{"formula": "MFM capacitor at V = 0 (film: Pca21 HfO2 (001), both electrodes: Mo (110))", "case": "10 cation layers thick, bcc Mo electrodes strained to the film, abrupt single-domain model, P relative to cubic fluorite, layers numbered from the interface P points away from", "xc": "r2SCAN+rVV10", "remark": "not checked against measurements", "out-of-plane polar cation–anion displacement in cation layer 8 [angstrom]": 0.31, "out-of-plane polar cation–anion displacement in cation layer 9 [angstrom]": 0.31}
{"formula": "parallel-aligned CaI2 homobilayer with AbC/AbC registry", "case": "bottom-up stacking notation, uppercase anions", "xc": "r2SCAN+rVV10", "vdW gap d_vdW (atomic plane to atomic plane) [angstrom]": 3.460, "interlayer shear phonon frequency with the layers treated as rigid [cm⁻¹]": 12.6, "rigid-layer LBM frequency [cm⁻¹]": 24.0}
{"formula": "amorphous In2O3", "case": "reaction In-O + HBr → In-Br + H-O of one molecule with one In-O bond, at one 2.24 Å bond picked as typical, with the attacked In bonded to 6 O, and the leaving O to 4 In at angles of 90°, 110° and 167° to the bond, in the product", "xc": "r2SCAN+rVV10", "remark": "a learned potential made the glass; other bonds change too; the molecule falls apart with no barrier", "net Bader charge of the indium atom under attack [e]": 1.86, "net Bader charge on the departing O [e]": -1.30, "Bader charge of the bromine from the molecule [e]": -0.58, "QTAIM charge of the transferred H atom [e]": 0.59}
{"formula": "amorphous SiO2 with a surface OH density of 4.1 nm⁻²", "case": "reaction O-H* + O-P(NMe2)2* → (O)2P(NMe2)* + HNMe2 (later ligand exchange; following O-H* + P(NMe2)3 → O-P(NMe2)2* + HNMe2; the grafted P is bonded to one O of the surface), 1.45 nm² surface cell", "xc": "HSE06-D3(BJ)//r2SCAN+rVV10 with a CCSD(T) cluster correction", "remark": "r2SCAN+rVV10 missed its lab check on barriers; a lower path may exist; one patch of a glass that a learned potential made", "activation energy Ea [eV]": 1.39, "Ea,rev (from adsorbed products) [eV]": 1.84}